First-principles data

compound, symmetry, functional, remark, ω_max(Γ) [cm^-1]
CaN₂, "I4/mmm, no. 139", rev-vdW-DF2, without LO-TO splitting, 1499